DFT (PBE) gives hexagonal Ti5HfN6 [P-6m2, No. 187] an enthalpy of formation of -1.8 eV per atom.
MACE-MPA-0 (machine-learned potential) gives monoclinic SnSi2GeS8 [P2, No. 3] (remark: doubtful: it relaxed to a cell whose proportions differ from the given one's by over 8%) a VRH shear modulus G of 4.82 GPa, a Young's modulus E in the Hill approximation of 11.89 GPa, a Poisson's ratio (Voigt–Reuss–Hill average) of 0.234, a longitudinal wave velocity of the polycrystalline aggregate of 2.714 km s⁻¹, a transverse acoustic velocity vT in polycrystalline form of 1.600 km s⁻¹ and a Debye temperature ΘD from the average sound velocity of 158.3 K.
GW (G0W0@PBE) predicts that cubic InAl3Sb4 [P-43m, No. 215] has a calculated lowest direct band-gap energy E_dir of 1.362 eV.
DFT (PBEsol) predicts that orthorhombic TiHfSn2O6 [Amm2, No. 38] has a reciprocal of the direction-averaged inverse hole effective mass of 0.488 m₀.